formula; symmetry; system; method; remark; result
GaN; -; V_{Ga}, spin magnetic moments of 3 and 2 μB in charge states 0 and -1, respectively; HISS + one-dimensional multiphonon theory with HSE06 coupling; "the spin is unsure; from an extrapolated curve; other routes probably dominate; such values missed their lab check badly, and real capture can be far faster"; "direct multiphonon capture cross-section at 300 K (electron capture at charge 0) 1.9e-24 cm²; direct multiphonon capture cross-section at 300 K (hole capture at charge -1) 2.2e-19 cm²"
4H-SiC; P63mc; interstitial Fe, net spin 0 μB at charge +2 and 1 μB at charge +1, in a metastable form at charge +1; HSE06 + one-dimensional multiphonon theory; "a lower electronic state was found; from an extrapolated curve; other routes probably dominate; such values missed their lab check badly, and real capture can be far faster"; "direct multiphonon capture cross-section at 300 K (electron capture at charge +2) 3.7e-21 cm²; direct multiphonon capture cross-section at 150 K (electron capture at charge +2) 3.6e-21 cm²; direct multiphonon capture cross-section at 450 K (electron capture at charge +2) 8.8e-21 cm²; direct multiphonon capture coefficient at 300 K (electron capture at charge +2) 7.4e-14 cm³/s; activation energy of the capture cross-section near 300 K (electron capture at charge +2) 0.03 eV"